Computed values

Crystal & Symmetry & Case & Method & Result \\
\hline
monoclinic WMoO₆ (tungsten molybdenum oxide) & P2₁/m & -1% strain applied along the [001] axis & rev-vdW-DF2 & volume 12.6 Å³ per atom \\
orthorhombic SSeTe₂Zn₄ & Amm2 & external pressure of 6 GPa & DFT-PBEsol & mean electron mass 0.14 electron masses \\